Q: What does PBEsol on HSE06 geometries give for the S-Ga pair (S_O–Ga_Si) in alpha-quartz silicon(IV) oxide (P3_221) (charge 0, spin 1/2, about C1 symmetry, nucleus: O with 2 Si at 1.62 Å, 3.35 Å from the atom with the most spin)?
A: The ¹⁷O A_iso is -4.44 MHz, the A_dip(¹⁷O) (A∥ = A_iso + 2A_dip) is -1.77 MHz, the nuclear quadrupole coupling constant of ¹⁷O is -5.05 MHz and the net unpaired spin inside the atomic Voronoi polyhedron is 0.014 electrons.

Task: estimate the rev-vdW-DF2 result for a 5-layer stack of H-MoTe2 in AbA BcB CaC BcB CaC stacking (site order: bottom to top, uppercase = anion) (remark: not checked against measurements).
Answer: avg. ESP at layer 2 atoms minus avg. ESP at layer 1 atoms (bottom-up numbering) -47.7 mV, avg. ESP at layer 3 atoms minus avg. ESP at layer 2 atoms (bottom-up numbering) -54.6 mV, avg. ESP at layer 4 atoms minus avg. ESP at layer 3 atoms (bottom-up numbering) 51.1 mV and avg. ESP at layer 5 atoms minus avg. ESP at layer 4 atoms (bottom-up numbering) -62.7 mV

Task: estimate the RPBE on rescaled rev-vdW-DF2 geometries result for Cl at a subsurface interstitial site of Si-terminated TaSi2(10-12) (1.0 Cl/nm², most stable site at a depth of 2.15–4.3 Å) (remark: the same calculation in rev-vdW-DF2 missed its lab check on pure metals; metastable, as a structure with a displaced host atom lies over 1 eV lower; reference state: a host atom moved far off its site).
Answer: relative energy vs. surface Cl 8.19 eV

Q: What does binary-encounter-Bethe (BEB) theory on G0W0 levels//ωB97X-D3(BJ) give for gaseous BF(OH) (name: fluoro(hydroxo)boron) (remark: not checked against measurements)?
A: The electron energy at which the ionization cross section peaks is 97 eV.